First-principles data

Calculations on AlCuPtNi (Pmmm) with SCAN (remark: doubtful: it includes the strain energy of another functional's geometry) yield a ΔH<sub>f</sub> of -0.70 eV atom⁻¹.

With LDA, we obtain for GePb<sub>2</sub> (P3m1) a cell volume per atom of 34.2 Å³ per atom.

With GGA-PBEsol, we obtain for AlGaNSb (Pmc2<sub>1</sub>) a DOS near E<sub>F</sub> (about ±0.2 eV) of 0.206 states/eV per atom, a Hill-averaged shear modulus G<sub>H</sub> of 36.74 GPa, a Young's modulus (Voigt–Reuss–Hill average) of 96.75 GPa, a Poisson's ratio ν<sub>H</sub> in the Hill approximation of 0.317, a polycrystalline longitudinal elastic wave velocity v<sub>l</sub> of 5.076 km s⁻¹ and a shear sound speed (polycrystalline) of 2.629 km s⁻¹.

Calculations on MgRaPH (P3m1) (on the lattice of RaMgAsH) with DD-r2SCANH yield a theoretical minimum direct band gap of 3.381 eV.

Calculations on PdRb<sub>2</sub>Cl<sub>3</sub>Br (Amm2) with r²SCAN yield a cell volume per atom of 33.8 Å³ per atom.

Calculations on RhGaS (Pmn21) (+2% uniaxial strain along [010]) with AM05 yield a theoretical band gap of 0.16 eV.

With r²SCAN, we obtain for Cu3Ir4Sn2 (P-3m1) (on the lattice of Cu3Ir4Ge2) a DOS near E<sub>F</sub> (about ±0.2 eV) of 0.483 states/eV per atom.

With GGA-PBEsol, we obtain for CdHgSe<sub>2</sub> (Cm) (at 4 GPa) (remark: without LO-TO splitting) a highest Γ-point phonon frequency of 208 cm⁻¹.

Calculations on Al<sub>2</sub>ScYN<sub>4</sub> (C2/m) (+4.5% biaxial strain in the (001) plane, other dimensions held) with RS-DDH yield a theoretical minimum direct band gap of 2.570 eV.

Calculations on Mg5S2SeTe2 (Cm) with GGA-PBEsol yield a ΔH<sub>f</sub> of -1.12 eV atom⁻¹.

Calculations on RuV<sub>2</sub>Ti (F-43m) (at 9 GPa) with AM05 yield a DOS near E<sub>F</sub> (about ±0.2 eV) of 1.060 states/eV per atom and an avg. Fermi velocity v<sub>F</sub> of 4.051 10⁵ m/s.

With GGA-PBEsol, we obtain for Zn<sub>2</sub>Pt<sub>2</sub>CuLa (Cccm) a ΔH<sub>f</sub> of -0.65 eV atom⁻¹.

Calculations on LaSr (P-6m2) (on the lattice of CaLa) with GGA-PBEsol yield a DOS near E<sub>F</sub> (about ±0.2 eV) of 1.648 states/eV per atom, an avg. Fermi velocity v<sub>F</sub> of 2.378 10⁵ m/s, a Drude plasma energy ħω_p averaged over directions of 3.123 eV, a Drude plasma frequency for light polarized in the basal plane of 3.173 eV, a Drude plasma frequency for light polarized along c of 3.019 eV and a ρ<sub>0λ</sub> averaged over transport directions of 14.09 10⁻¹⁶ Ω m².

With MACE-MPA-0 (machine-learned potential), we obtain for Pt<sub>2</sub>Ta (Cmcm) (+1.5% uniaxial strain along [100]) a ΔE vs. the undeformed cell of 3.936 meV/atom and a uniaxial stress σ (positive in tension) of 5.091 GPa.

Calculations on Li5AgCu4 (Cmmm) (-2.25% uniaxial strain along [100], other dimensions held) with r²SCAN (remark: doubtful) yield a ΔE vs. the undeformed cell of 2.011 meV/atom.

With optB88-vdW, we obtain for Sc3Ru2Si (P4/mmm) (on the lattice of Sc3Ru2Ga) a DOS near E<sub>F</sub> (about ±0.2 eV) of 0.431 states/eV per atom.

Calculations on Al<sub>4</sub>P<sub>2</sub>AsSb (P-4m2) with GGA-PBEsol yield a Hill-averaged shear modulus G<sub>H</sub> of 38.69 GPa, a Young's modulus (Voigt–Reuss–Hill average) of 98.67 GPa, a C<sub>11</sub> of 133.8 GPa, a C<sub>12</sub> of 31.33 GPa and a C<sub>13</sub> of 55.32 GPa.

With r2SCAN+D3(BJ)-ATM, we obtain for CsAlBiH (P3m1) a theoretical minimum direct band gap of 0.999 eV.

With PET-OMat-S (machine-learned potential), we obtain for CaIrGe3 (I4mm) a bulk modulus B<sub>0</sub> of 87 GPa.

With HSE, we obtain for Cu2Si (Immm) a cell volume per atom of 12.3 Å³ per atom.

With PET-OMAD-S (machine-learned potential), we obtain for BeNaAs (P-6m2) a Hill-averaged shear modulus G<sub>H</sub> of 29.01 GPa, a Young's modulus (Voigt–Reuss–Hill average) of 70.32 GPa, a C<sub>11</sub> of 144.2 GPa, a C<sub>12</sub> of 29.89 GPa, a C<sub>13</sub> of 3.41 GPa and a C<sub>33</sub> of 54.50 GPa.

With r²SCAN, we obtain for Cd5Se3Te2 (Imm2) (remark: without LO-TO splitting) a highest Γ-point phonon frequency of 188 cm⁻¹.

Calculations on CuMoZrHf (P4mm) with GGA-PBEsol yield a bulk modulus B<sub>0</sub> of 143 GPa.

With GGA-PBEsol, we obtain for AlCsH<sub>2</sub> (Cmcm) a lowest optical phonon frequency at Γ (imaginary shown as negative) of 52.94 cm⁻¹.

Calculations on VSc<sub>2</sub>C<sub>2</sub> (C2/c) with GGA-PBEsol yield a Debye temperature Θ<sub>D</sub> from the average sound velocity of 695.0 K.

Calculations on BiCaO<sub>3</sub> (R3) (at 10 GPa) with GGA-PBEsol (remark: doubtful) yield a birefringence (n<sub>e</sub> − n<sub>o</sub>) of -0.043.

With PET-OMat-S (machine-learned potential), we obtain for Zr<sub>2</sub>ScN<sub>3</sub> (P-3m1) a Hill-averaged shear modulus G<sub>H</sub> of 146.4 GPa, a Young's modulus (Voigt–Reuss–Hill average) of 359.8 GPa, a C<sub>11</sub> of 410.0 GPa, a C<sub>12</sub> of 121.4 GPa, a C<sub>13</sub> of 132.6 GPa and a C<sub>33</sub> of 396.3 GPa.

Calculations on TiGeSi (Cmmm) with HSE yield a theoretical band gap of 0.00 eV.

With PET-OMAD-S (machine-learned potential), we obtain for CdAg<sub>4</sub>N<sub>2</sub> (R-3m) a cell volume per atom of 16.2 Å³ per atom.

Calculations on Sn<sub>2</sub>HfS<sub>5</sub>Se (P3m1) with r2SCAN+D3(BJ)+SOC yield a theoretical band gap of 0.93 eV.

Calculations on Ni<sub>3</sub>ScMg<sub>2</sub> (P4/mmm) with SG4 yield a bulk modulus B<sub>0</sub> of 100 GPa.

With vdW-DF2, we obtain for AgLaOSe (P4/nmm) (+2% uniaxial strain along [001]) a ΔE vs. the undeformed cell of 1.457 meV/atom and a uniaxial stress σ (positive in tension) of 1.095 GPa.